aluminium(II) oxide (space group #92), in the GaO lattice | r2SCAN (remark: doubtful) | effective mass of electrons: 1.50 m₀
Au2ClF3 (space group #2) | r2SCAN+D3(BJ) (remark: doubtful) | effective mass of electrons: 1.01 m₀